First-principles data

| formula | space group | theory | result |
|---|---|---|---|
| Cr2NbV3(PO4)6 | P1 | r²SCAN+U | calculated band gap 0.97 eV |
| stannite Ag2CdSnS4 | - | r²SCAN+rVV10 | electron effective mass for density of states calculations 0.13 m_0; 300 K effective density of conduction-band states NC 1.2e+18 cm^-3; E_CB2 − E_CB1 2.22 eV; effective mass (holes) 0.86 m_0; mdh* 1.7 m_0; effective valence band density of states (300 K) 5.4e+19 cm^-3 |
| Bi2AsS | R-3m | r²SCAN+rVV10 | mean net atomic charge of Bi from Bader analysis 0.82 e; mean net atomic charge of As from Bader analysis -0.73 e; mean net atomic charge of S from Bader analysis -0.90 e |
| cesium sodium cobalt bromide CsNaCoBr4 | P2_1/m | HSE06 | calculated band gap 4.20 eV |
| rubidium neptunium iridium oxide Rb2NpIr3O12 | R-3m | r2SCAN | Drude plasma energy ħΩ_p 1.75 eV; √⟨v_F²⟩ 2.64 ×10⁵ m/s; ρ0λ product 48.4 ×10⁻¹⁶ Ω m²; ωp,min 0.66 eV; highest plasma frequency ωp in any direction 2.09 eV; ρ0λ along the best axis 35.3 ×10⁻¹⁶ Ω m² |
| potassium plutonium tin chloride KPuSn2Cl8 | P-1 | r²SCAN+rVV10 | saturation magnetisation μ_0M_s 0.16 T |
| Na3MoO4Cl | P4/nmm | r2SCAN | electron occupation of the 4d subshell per molybdenum atom 3.4; band center ε_4d − E_VBM of occupied Mo states -3.05 eV; electron occupation of the 2p subshell per oxygen atom 4.9; band center ε_2p − E_VBM of occupied O states -1.32 eV; electron occupation of the 3p subshell per chlorine atom 5.8; band center ε_3p − E_VBM of occupied Cl states -0.84 eV |
| magnesium ruthenium iridium oxide MgRuIrO6 | P-31c | r2SCAN | d ln μ/d ln V of the magnetic moment μ 1.65; bulk modulus −V(∂P/∂V) 219 GPa |
| rubidium lanthanum molybdenum oxide RbLaMo2O8 | P4/nnc | r²SCAN + SOC | VB spin splitting 0.00 meV; spin-splitting coefficient αVB 0.00 eV Å; spin splitting of the conduction band 0.00 meV; conduction-band spin-splitting constant α 0.00 eV Å |
| Sr2Zr2Sb2OF2 | I4/mmm | HSE06 | maximum absolute site-projected moment within Zr spheres 0.24 μ_B |
| intermetallic HfZrPd4Ga2 | P-6m2 | r2SCAN | imaginary part of the interband dielectric function at 3 eV 18; imaginary part of the interband dielectric function at 5 eV 9.8 |
| intermetallic La3CoSn | P-1 | r2SCAN | electron occupation of the 5d subshell per lanthanum atom 2.3; barycentre of the filled part of the La 5d band referenced to the Fermi energy -1.60 eV; electron occupation of the 4f subshell per lanthanum atom 0.2; barycentre of the filled part of the La 4f band referenced to the Fermi energy -1.33 eV; electron occupation of the 3d subshell per cobalt atom 7.9; barycentre of the filled part of the Co 3d band referenced to the Fermi energy -1.77 eV |